Computed values

When a P vacancy in ZnBeSi₂P₄ [I4̄, tetragonal] is calculated with DD-RSH-CAM, the (0/+1) CTL above the VBM is 0.82 eV, the donor ionization energy (0/+1) is 1.20 eV, the acceptor ionization energy (-1/0) is 1.34 eV and the (-1/0) CTL below the CBM is 0.67 eV.